| Formula | System | Method | Remark | Result |
|---|---|---|---|---|
| non-crystalline In–Ga–Zn oxide with [In]:[Ga]:[Zn] = 4:1:1 | O atom (bonded to 4 In; 3.23 Å from the defect) at an O vacancy (charge 0; the missing O was bonded to 4 In; nearest metals In at 1.9 Å, In at 2.2 Å, In at 2.3 Å, In at 2.7 Å and In at 3.9 Å) | r2SCAN | not checked against measurements; a learned potential made the glass; with the core hole its sign may differ | initial-state O 1s binding-energy shift (relative to its element's mean in the defect-free film) 0.07 eV; initial-state O 1s binding-energy shift (relative to the same atom without the defect) 0.08 eV |
| F in-diffusion saddle point for the Al termination of RuAl(100) | weakest-bound atom of a 9.8 atoms/nm² F adlayer (7 per supercell), between its preferred adsorption site and its preferred subsurface site in the top 2.15 Å, others still adsorbed | rev-vdW-DF2 | rough, as the saddle is mainly a motion of other atoms; the saddle leads to a state with another adatom moved | vibrational frequency of F in the fixed host (lower of two modes across the path) 222 cm⁻¹; vibrational frequency of F in the fixed host (higher of two modes across the path) 528 cm⁻¹ |
| gallium mononitride (GaN) | B-on-Ga substitution adjacent to an As-on-N substitution (B_{Ga}–As_{N}), total magnetic moment 0 μB for q = +2 and 1 μB for q = +1 | HSE06 | - | transition level above valence band (+2/+1) 0.50 eV; transition level below conduction band (+2/+1) 2.71 eV |
| deprotonation of [Ba(C2H6O7P2)(H2O)7] in water to give [Ba(C2H5O7P2)(H2O)6]⁻, H2O and H⁺ | ligand, in any protonation state: 1-hydroxyethane-1,1-diphosphonate | PBE0-D3(BJ)/SMD//B3LYP-D4 with 12 explicit outer waters | the same calculation in ωB97M-V/SMD missed its lab check; the method's mean absolute error on like measurements is 2.2 log units | pKa at 25 °C 9.7 |
| surface reaction CCCC(CF2)O* → CCCC(CF)O* + F* over η2-CuAl(001) (Al/Cu termination, b < c < a setting) | - | harmonic transition-state theory on r2SCAN+rVV10//rev-vdW-DF2 | the same calculation in rev-vdW-DF2 missed its lab check on barriers; the saddle has no imaginary mode on a rigid slab; the saddle is mainly another motion than the bond's breaking | log10 of the forward rate constant in s⁻¹ (200 °C) 8.7; log10 of the forward rate constant in s⁻¹ (300 °C) 9.4; log10 of the forward rate constant in s⁻¹ (400 °C) 9.8 |
| Q³ α-cristobalite SiO2(101) surface (4.9 SiOH nm⁻²) | band of the O-H stretch of OH bonded to Hf and Si (one mode per cell) at the reacting site before the step Hf-O-H* + InMe3 → Hf-O-InMe2* + CH4 (earlier: HfCl4 binds at O-H and loses Cl as HCl, then H2O replaces the grafted group's Cl with OH, releasing HCl (three times)), supercell cross-section 1.6 nm² | rev-vdW-DF2 | such values missed their lab check in r2SCAN+rVV10 | harmonic wavenumber 3574 cm-1 |
| F on S's site in free-standing monolayer WS2 (2H) under 4% biaxial tension | - | HSE06 | a lower bound, as the guest's own compounds aren't counted; not checked against measurements | formation energy when neutral (W-rich, with F from F2 gas) -1.15 eV; formation energy when neutral (S-rich, with F from F2 gas) 0.14 eV |
| Ga vacancy near the pseudomorphic Al0.25Ga0.75N/GaN(0001) interface | GaN/Al0.25Ga0.75N, Ga-polar (0001) GaN at interface 1, 1.0 Å into GaN, 4×N coordination, EF at VBM of GaN, against α-Ga | r2SCAN | one site in one model; not checked against measurements | formation energy (charge 0) 7.42 eV; formation energy (charge -1) 8.36 eV; formation energy (charge -2) 9.69 eV; formation energy (charge -3) 11.43 eV |